tetragonal RbInBr₂ (P4/mmm) was studied in r2SCAN+rVV10, where its computed energy band gap equals 1.9 eV. monoclinic KNa₂VO₄ (P2₁/m) was studied in r2SCAN, where its formation enthalpy equals -2.3 eV atom⁻¹. RbLiCl2 (Cmcm) was studied in r2SCAN+rVV10, where its crystal density equals 2.80 g cm⁻³, its E_compound − E_competing phases equals 0 meV atom⁻¹ and its atomization energy per atom equals 3.47 eV atom⁻¹. NiTe (R3m) was studied in PBEsol, where its electrical resistivity of a square nanowire 8 nm wide at 300 K equals 21.3 μΩ cm. zinc blende GeSi (F4̄3m) was studied in r2SCAN+rVV10, where its net spin moment equals 0.0 μB/atom. Within r2SCAN, tetragonal rubidium aluminate (I4̄2d) is found to have a static εr of 9. trigonal In₅Se₅Br₃ (P3m1) was studied in r2SCAN+rVV10, averaged at 300 K, where its mean hole effective mass mh* equals 3.38 m₀. Within r2SCAN, CsCo2TaSe6 (P-31m) is found to have an average volume per atom of 28 Å³ per atom. Within PBE0, RaC4O4 (I41/a) is found to have an Eg^PBE0 of 4.84 eV. monoclinic zirconium trisulfide (P2₁/m) was studied in r2SCAN, of the electrons alone, at long wavelengths, where its linear birefringence equals 0.565 and its index of refraction (n) equals 2.641. orthorhombic ReO₂N (Cmcm) was studied in HSE06, where its computed Eg^dir equals 2.06 eV and its bandgap calculated with spin–orbit coupling (SOC) equals 1.76 eV. Within r2SCAN, hexagonal CaPb₄(PO₄)₃(OH) (P6₃) is found to have an average volume per atom of 14 Å³ per atom. monoclinic mercury(I) sulfate (C2) was studied in HSE06 (remark: without LO-TO splitting), where its highest phonon wavenumber at q = 0 (without LO–TO splitting) equals 1196 1/cm. tetragonal CsInBr₂Cl (I4/mmm) was studied in HSE06, where its computed Eg^dir equals 2.11 eV. tetragonal Li₂PdAs₂ (I4₁/amd) was studied in r2SCAN, where its net spin moment equals 0.0 μB/atom. Sb3AsO6 (P-1) was studied in r2SCAN+rVV10, where its net spin moment equals 0.0 μB/atom. orthorhombic AgTaSe₃ (Cmcm) was studied in r2SCAN+rVV10, where its crystal density equals 8.31 g cm⁻³, its atomization energy per atom equals 4.54 eV atom⁻¹ and its density of states at the Fermi level equals 0.037 per eV per atom. Within r2SCAN, tetragonal CuZn₂AlS₄ (I4̄) is found to have a computed Eg^dir of 2.18 eV. tetragonal Th₂CN (P4/mmm) was studied in r2SCAN, where its average volume per atom equals 18 Å³ per atom. Within anisotropic Eliashberg theory in r2SCAN, cubic Cu₂In (Fd3̄m) is found to have a superconducting transition temperature from anisotropic Eliashberg theory with the r2SCAN functional of 0.0 K. LaRu2Ga2H (P4/mmm) was studied in r2SCAN, where its formation enthalpy equals -0.5 eV atom⁻¹. Within vdW-DF3-opt2, orthorhombic Sn₂SeS (Pmc2₁) is found to have a net spin moment of 0.0 μB/atom. CaSnO3 (Imma) was studied in r2SCAN, where its ε_inf equals 3.90, its lowest zone-centre optical mode frequency equals 50 1/cm, its highest zone-centre vibrational frequency including the LO shift equals 766 1/cm and its lowest IR-active phonon frequency equals 50 1/cm. monoclinic K₃NaV₂O₇ (C2/m) was studied in r2SCAN+rVV10, where its average volume per atom equals 16 Å³ per atom.